DFT results

| crystal | symmetry | system | functional | result |
|---|---|---|---|---|
| CoV3P4 | Pm | - | HISS | density of electronic states g(E) within roughly 0.2 eV on either side of the Fermi level 0.336 states/eV per atom |
| Ni2CuSn | Fm-3m | -0.75% uniaxial strain along [001] | DFT (r2SCAN) | density of electronic states g(E) within roughly 0.2 eV on either side of the Fermi level 0.519 states/eV per atom; average Fermi velocity 6.477 10⁵ m/s; elastic strain energy 0.035 meV per atom; uniaxial stress (tension positive) -0.106 GPa |
| Ag2In2SnSb | R3m | - | DFT (PBEsol) | density of electronic states g(E) within roughly 0.2 eV on either side of the Fermi level 0.376 states/eV per atom; modulus of rigidity (Hill average) 10.96 GPa; Young's modulus (Voigt–Reuss–Hill average) 31.12 GPa; C11 78.07 GPa; C12 50.94 GPa; C13 61.60 GPa |
| tetragonal Pt₂NbCd | P4/mmm | - | DFT (LDA) | density of electronic states g(E) within roughly 0.2 eV on either side of the Fermi level 0.423 states/eV per atom; average Fermi velocity 6.099 10⁵ m/s |
| orthorhombic SnHgPb₂S₄ | Pmm2 | - | WC | density of electronic states g(E) within roughly 0.2 eV on either side of the Fermi level 0.131 states/eV per atom |
| monoclinic Sn₄Ag₂Co | C2/m | fixed PdAg₂Sn₄ cell | optPBE-vdW | density of electronic states g(E) within roughly 0.2 eV on either side of the Fermi level 0.470 states/eV per atom |
| ZrTe | P-6m2 | +1.2% uniaxial strain along [11-20] | DFT (PBEsol) | density of electronic states g(E) within roughly 0.2 eV on either side of the Fermi level 0.160 states/eV per atom; average Fermi velocity 2.799 10⁵ m/s; elastic strain energy 0.935 meV per atom; uniaxial stress (tension positive) 1.107 GPa |
| hexagonal AuLa | P6₃/mmc | fixed LaPt cell | BEEF-vdW | density of electronic states g(E) within roughly 0.2 eV on either side of the Fermi level 1.288 states/eV per atom; average Fermi velocity 2.780 10⁵ m/s |
| trigonal Mg₃Pt₂ | P3̄m1 | - | r2SCAN+SOC | density of electronic states g(E) within roughly 0.2 eV on either side of the Fermi level 0.391 states/eV per atom |
| Eu2CuH6 | P-3m1 | - | DFT (r2SCAN) | density of electronic states g(E) within roughly 0.2 eV on either side of the Fermi level 0.684 states/eV per atom; electron spin polarization in an energy window around EF 81.03 %; largest local magnetic moment (spin contribution) 6.390 μ_B |
| tetragonal Cr₃Ta₅ | P4/mmm | - | TM | density of electronic states g(E) within roughly 0.2 eV on either side of the Fermi level 1.149 states/eV per atom |
| hcp Al | P6₃/mmc | - | r2SCAN+D3(BJ) | density of electronic states g(E) within roughly 0.2 eV on either side of the Fermi level 0.384 states/eV per atom; average Fermi velocity 14.99 10⁵ m/s |